{"formula": "molybdenite (moly disulfide)", "sg": "P63/mmc, No. 194", "case": "chlorine–oxygen defect pair (Cl_S–O_S), 2H polytype, at the measured lattice, charge 0, Cs symmetry", "xc": "DFT-PBEsol", "interatomic distance d_O–Mo from the defect O, averaged over 3 adjacent Mo atoms [Å]": 2.044}